crystal & symmetry & system & measured & functional & remark & result \\
\hline
zinc-blende ZnTe & - & (110) face, 8.7 Å film & ZnTe (F-43m): electron affinity 3.5 eV (approximate value) & DFT (PBEsol) & - & electron affinity 3.57 eV \\
VW$_3$Si$_8$ & Immm, no. 71 & (010) face, 11.8 Å film & - & rev-vdW-DF2 & - & calculated band gap 0.00 eV \\
InSbTe$_3$ & R3m, no. 160 & two-dimensional crystal, 3 layers & - & PBE+D3(BJ) & doubtful & work function 5.11 eV \\
B2 NiAl & Pm-3m & (110) surface, 16.4 Å film & - & DFT (PBE) & - & mean distance to the nearest neighbour 2.479 Å; distance between the film's outermost nuclei 14.46 Å; shortest distance between two atoms 2.420 Å \\
TaNb$_5$N$_6$ & P$\bar{6}$2m, no. 189 & (10$\bar{1}$0) face, 8.9 Å film & - & MACE-MPA-0 (machine-learned potential) & - & surface energy 2.43 J/m2 \\
Ag$_2$CuAl$_2$ & Immm, no. 71 & (010) face, 3.9 Å film & - & DFT (PBEsol) & - & surface energy 1.46 J/m2 \\
ordered Mg$_{0.5}$Zn$_{0.5}$Te & R3m, no. 160 & (11$\bar{2}$0) face, 4.4 Å film & - & PBE0@PBE & - & calculated smallest direct gap 4.126 eV \\
wurtzite InN & - & (11$\bar{2}$0) face, 3.5 Å film & - & RPBE & doubtful: it includes the strain energy of another functional's geometry & surface energy 0.98 J/m2 \\
orthorhombic PtSi & - & neutral antisite Si on the Pt sublattice, 32-atom cell, Si-rich & - & PET-OMat-S (machine-learned potential) & - & formation energy 1.42 eV \\
PtPdAuIn & Pmm2, no. 25 & (110) face, 9.5 Å film & - & vdW-DF2 & - & density of states within about 0.2 eV of the Fermi level 0.371 states/eV per atom \\
GeC$_5$ & P3m1, no. 156 & (11$\bar{2}$0) face, 6.9 Å film & - & HSE03 & - & calculated band gap 0.00 eV \\
tetragonal scheelite BiVO$_4$ & I4$_1$/a, no. 88 & In at the Bi position, 1 in 4 & - & hybrid DFT (HSE06) & - & calculated widest gap near the Fermi level 3.085 eV; calculated gap between filled and empty levels 3.085 eV \\
2H-PbI$_2$ & P$\bar{3}$m1, no. 164 & two-dimensional crystal, 3 layers & - & r2SCAN+rVV10 & - & electron affinity 3.80 eV \\
orthorhombic BaCl$_2$ & - & (010) face, 7.0 Å film & - & rSCAN & doubtful: it includes the strain energy of another functional's geometry & surface energy 0.36 J/m2 \\
ZrSi2N4 & P21/m & - & - & DFT (PBE) & - & volume 12.6 Å³/atom \\
SrB$_6$ & Pm$\bar{3}$m, no. 221 & (110) face, 8.9 Å film & - & DFT (r2SCAN) & - & surface energy 3.03 J/m2 \\
ordered In$_{0.5}$Ga$_{0.25}$Al$_{0.25}$N & P3m1, no. 156 & (11$\bar{2}$0) face, 8.4 Å film & - & DFT (PBE) & - & ionization potential 5.31 eV \\
TaMo & Cmmm & (100) surface, 11.3 Å film & - & DFT (PBE) & - & work function 3.89 eV \\
K$_2$NaAlAs$_2$ & Ibam, no. 72 & (010) face, 7.6 Å film & - & HSE06@PBE & - & electron affinity 1.18 eV \\
InAl$_2$As$_3$ & I$\bar{4}$m2, no. 119 & - & - & PET-OMat-S (machine-learned potential) & - & volume 25.4 Å³/atom \\
Ga2PAs & P3m1 & (11-20) surface, 4.0 Å film & - & HSE06@PBE & - & ionization potential 6.08 eV \\
InGa$_2$P$_3$ & I$\bar{4}$m2, no. 119 & neutral interstitial H atom, 30-atom cell & - & DFT (PBEsol) & - & largest shift of a host atom 0.485 Å \\
C & - & two-dimensional crystal & - & PBE+D4 & - & calculated gap between filled and empty levels 0.000 eV \\
Ca2N & R-3m & (11-20) surface, 8.9 Å film & - & DFT (PBE) & - & surface energy 1.02 J/m2 \\
ordered Ga$_{0.5}$In$_{1.5}$O$_3$ & R3, no. 146 & - & - & MACE-MPA-0 (machine-learned potential) & - & formation energy -1.77 eV/atom \\
ordered Na$_{1.5}$Li$_{0.5}$CO$_3$ & Cm, no. 8 & - & - & DFT (r2SCAN) & doubtful: the cell isn't fully relaxed & volume 11.1 Å³/atom \\
CsRbSnI$_6$ & F$\bar{4}$3m, no. 216 & - & - & hybrid DFT (HSE06) & - & calculated band gap 0.70 eV \\
MgZn$_2$Te$_3$ & P3m1, no. 156 & (11$\bar{2}$0) face, 8.7 Å film & - & PET-MAD-S 1.6 (machine-learned potential) & - & surface energy 0.34 J/m2 \\
NdB$_6$ & Pm$\bar{3}$m, no. 221 & - & a = 4.125 Å (polycrystal) & DFT (PBEsol) & - & lattice constant a 4.106 Å \\
Ru$_5$CuAl$_6$ & Cmmm, no. 65 & neutral Ru vacancy (site 1 of 3), 24-atom cell, from the pure elements & - & WC & doubtful: it includes the strain energy of another functional's geometry & formation energy 1.75 eV \\
chalcopyrite AgInSe$_2$ & I$\bar{4}$2d, no. 122 & - & formation enthalpy -241.8 kJ/mol & DFT (PBE) & - & formation energy -0.42 eV/atom \\
Re3MoO12 & Cmmm & - & - & DFT (PBEsol) & - & density of states within about 0.4 eV of the Fermi level 0.190 states/eV per atom \\